Computed values

Sc6Ru5Ga (Immm); r2SCAN; interband ε2 (0.5 eV) 96; interband ε2 (0.75 eV) 71; interband ε2 (1 eV) 37; interband ε2 (1.25 eV) 21; interband ε2 (1.5 eV) 16; interband ε2 (2 eV) 14
Ca4Cu3Sb8 (P-4m2); r²SCAN+rVV10; interband ε2 (0.5 eV) 68; interband ε2 (0.75 eV) 40; interband ε2 (1 eV) 22; interband ε2 (1.25 eV) 14; interband ε2 (1.5 eV) 7.5; interband ε2 (2 eV) 6.0
Ca4In5Sn2 (P2/m); r2SCAN; interband ε2 (3 eV) 11; interband ε2 (5 eV) 4.7
L21 Co2FeGe; r2SCAN; interband ε2 (0.5 eV) 13; interband ε2 (0.75 eV) 2.7; interband ε2 (1 eV) 1.2; interband ε2 (1.25 eV) 0.81; interband ε2 (1.5 eV) 7.6; interband ε2 (2 eV) 34
Ru2NbAl (P4/mmm); r2SCAN; interband ε2 (3 eV) 30; interband ε2 (5 eV) 12
Sc5CuAg4 (P4/mmm); r2SCAN; interband ε2 (3 eV) 7.9; interband ε2 (5 eV) 6.3
LaCuP (P-6m2); r2SCAN; interband ε2 (3 eV) 10; interband ε2 (5 eV) 7.0
antiperovskite Ca3AuN; r2SCAN; interband ε2 (3 eV) 6.1; interband ε2 (5 eV) 4.1
Y2Zn3 (Immm); r2SCAN; interband ε2 (0.5 eV) 52; interband ε2 (0.75 eV) 47; interband ε2 (1 eV) 46; interband ε2 (1.25 eV) 30; interband ε2 (1.5 eV) 21; interband ε2 (2 eV) 12
Fe6IrGe (P4/mmm); r2SCAN; interband ε2 (0.5 eV) 74; interband ε2 (0.75 eV) 59; interband ε2 (1 eV) 43; interband ε2 (1.25 eV) 38; interband ε2 (1.5 eV) 28; interband ε2 (2 eV) 21
NbS (I41md); r2SCAN; interband ε2 (3 eV) 14; interband ε2 (5 eV) 8.7
Mg2Ir3PtGe4 (P-4m2); r2SCAN; interband ε2 (0.5 eV) 62; interband ε2 (0.75 eV) 46; interband ε2 (1 eV) 35; interband ε2 (1.25 eV) 30; interband ε2 (1.5 eV) 24; interband ε2 (2 eV) 20